Formula	Space group	Case	Theory	E$_{surf}$ [J m⁻²]
tetragonal Mg$_2$CdAs$_2$ (110) surface	I4$_1$/acd, No. 142	-	r²SCAN	0.61
trigonal Ni$_3$Be$_2$Si (10$\bar{1}$0) surface	P$\bar{3}$m1, No. 164	treated as non-magnetic	r²SCAN	2.11
TaGeSi	I4mm	(110) surface	r²SCAN	2.09
HfZrCu	C2/m	(201) surface	r²SCAN	1.99